Computed values

Crystal; Symmetry; Method; Average bond length from Zr to its 6 closest atoms [Å]
HfMoZrSnSe₈; P1̄; r²SCAN+rVV10; 2.690